Calculated properties

- BaSnO3(100)/CuGaTe2(110) stack, lattice match 2: r²SCAN+rVV10 work per unit area to separate the interface into two free surfaces 0.913 J m⁻², shortest film–substrate distance 1.90 angstrom, dipole potential step across the interface -0.521 eV
- PdS2(001)/CsCl(110) stack: r²SCAN+rVV10 work per unit area to separate the interface into two free surfaces 0.278 J m⁻², shortest film–substrate distance 3.45 angstrom, dipole potential step across the interface 0.429 eV